First-principles data

Crystal & Symmetry & Functional & Net magnetic moment [μB/atom] \\
\hline
monoclinic Be$_2$LiBO$_4$ & Pc & PBE & 0.0 \\
orthorhombic V$_2$B$_3$ & Cmcm & PBE & 0.0 \\
K2Hg2MnS4 & C2/c & r2SCAN & 0.0 \\
CsRbTc2I6 & Fm-3m & r2SCAN & 0.0 \\
hexagonal YLaI$_3$Cl$_3$ & P$\bar{6}$ & r²SCANh & 0.0 \\
monoclinic Fe$_2$CuNaS$_4$ & P2$_1$ & r2SCAN & 0.0 \\
Ca2ZnMn3N4 & P3m1 & r²SCAN+rVV10 & 0.0 \\
orthorhombic AuNiY$_2$ & Amm2 & r2SCAN & 0.0 \\
YbLu2Te4 & P2/m & r²SCAN+rVV10 & 0.0 \\
rhombohedral TlLi$_3$O$_2$ & R$\bar{3}$m & r²SCANh & 0.0 \\
Cs3BiCl6 & R-3c & r²SCAN+rVV10 & 0.0 \\
Ni2Si3 & P-3m1 & LDA & 0.0 \\
cubic Co$_8$Fe$_5$Ge$_3$ & Pm$\bar{3}$m & r2SCAN & 1.7 \\
orthorhombic FeTaP & Pnma & PBE & 0.0 \\
orthorhombic MnMgCl$_4$ & P2$_1$2$_1$2 & r²SCAN+U & 0.0 \\
monoclinic CrBaTeSe & P2$_1$/m & PBE & 0.0 \\
orthorhombic AlLa$_2$Ge$_2$ & Immm & PBEsol & 0.0 \\
orthorhombic MnCuLiO$_4$ & Imma & r²SCAN+U & 0.1 \\
tetragonal TaMnSr$_2$O$_6$ & I4/m & PBE & 0.0 \\
ZrTaO3F3 & R3 & r2SCAN & 0.0 \\
trigonal Ti$_2$Sc$_2$B$_5$C & P3m1 & r2SCAN & 0.0 \\
CdAlGeN3 & Cc & HSEsol & 0.0 \\
orthorhombic MnSrCs$_4$S$_4$ & I222 & PBE & 0.0 \\
Na2B4O7 & C2 & r2SCAN & 0.0 \\